DFT results

AlFe2C [R-3m, No. 166] / PBEsol / bulk modulus: 196 GPa
ZnHf2 [I4/mmm, No. 139] / r2SCAN / bulk modulus: 118 GPa